DFT results

* VCa₂O₃ [P3̄m1]: r2SCAN+U, with HSE06's ε∞ static permittivity 10.8
* chromium metaphosphate [Cc]: r2SCAN+U, with HSE06's ε∞ static permittivity 5.6
* Zr3SiO8 [I-42m]: PBE0 static permittivity 20.8
* Li4Mn2Ti3V3O16 [P1]: r2SCAN+U, with HSE06's ε∞ static permittivity 25.3
* ThCaN₂ [R3̄m]: r2SCANh static permittivity 42.2
* orthorhombic barium orthosilicate: r²SCAN static permittivity 16.0
* GaCo₂Li₃O₆ [P3̄m1]: r2SCAN+U static permittivity 13.0
* FeCuPr₂O₆ [P2₁/c]: r2SCAN+U, with PBEsol+U's ε∞ static permittivity 37.4
* Lu₂BaO₄ [Pnma]: r2SCAN0 static permittivity 15.8
* yavapaiite-type BaGe(PO4)2 [C2/m]: r2SCAN0 static permittivity 8.0
* Cu₃PSe₂S₂ [Pmn2₁]: r²SCAN static permittivity 11.5
* ordered Cd₀.₂Zn₀.₈Se [I4̄m2]: HSEsol static permittivity 9.1
* ScSbS₃ [Pnma]: r2SCAN+rVV10 static permittivity 25.6
* Sc11Nb3O24 [P1]: HSE static permittivity 29.6
* BaSi4O9 [P-6c2]: r2SCAN0 static permittivity 7.5
* W₃As₂O₁₂ [P2₁/c]: HSE static permittivity 7.8
* orthorhombic perovskite lanthanum yttrium oxide: r2SCANh static permittivity 37.1; vs experiment: LaYO3 (Pnma): static permittivity 29 (film, La2O3 and Y2O3 combined 1:1)
* TaY₃O₇ [C222₁]: r²SCAN static permittivity 22.7
* lanthanum borogermanate [P3₁]: r²SCAN static permittivity 11.4
* GaCuTeS [I2₁2₁2₁]: HSEsol static permittivity 10.4
* AlInCdSe₄ [I4̄]: r2SCANh static permittivity 9.0
* chalcopyrite zinc silicon arsenide: r2SCAN+rVV10 static permittivity 12.5
* NbTl₃O₄ [Imm2]: r2SCANh static permittivity 16.0
* VSbO5 [C2/c]: r2SCAN+U static permittivity 10.1
* Mg2Cd2TeS3 [C2]: HSEsol static permittivity 7.8
* Sr3GeO5 [I4cm]: r²SCAN static permittivity 21.2
* calcium ferrite-type CaAl₂O₄: r²SCAN static permittivity 11.1
* ZnY₂O₄ [Fd3̄m]: r2SCANh static permittivity 15.6
* ordered Cd₀.₂₅Zn₀.₇₅Se [P4̄3m]: HSEsol static permittivity 9.1
* Sc₄Sr₃O₉ [R3]: r2SCANh static permittivity 29.4
* CaLu2O4 [Pnma]: r²SCAN static permittivity 27.2
* Gd3CuO6 [P-1]: r2SCAN+U, with HSE06's ε∞ static permittivity 17.6